{"compound": "tetragonal Co3Ru3WTi", "space_group": "P-4m2", "system": "neutral Ru-on-Ti antisite, supercell size: 32 atoms", "method": "r²SCAN", "mean radial displacement of the defect's first coordination shell (positive outward) [angstrom]": -0.036, "maximum displacement of a host atom from its unrelaxed position [angstrom]": 0.045}
{"compound": "hexagonal AuNb4SiC2(11-20) surface", "space_group": "P-6m2", "system": "7.9 Å slab", "method": "BEEF-vdW", "N(E) within ~0.2 eV of EF [states/eV per atom]": 0.655}
{"compound": "hexagonal SnZr6Mg", "space_group": "P-6m2", "system": "Sc substitutional on Zr (site 1 of 2), 1 in every 18 substituted", "method": "r²SCAN", "energy of substitution [eV]": 0.05}
{"compound": "monoclinic ZnSnO2(010) surface", "space_group": "Pm", "system": "8.5 Å slab", "method": "HSE03", "E_vac − E_CBM [eV]": 2.99}